Calculated properties

crystal & symmetry & system & theory & total energy with respect to the I4mm configuration with 60% unlike-atom pairs [meV per atom] \\
\hline
Pb5S2Se2Te & I4mm & I4mm order with 20% unlike pairs & DFT (PBE) & -1.204 \\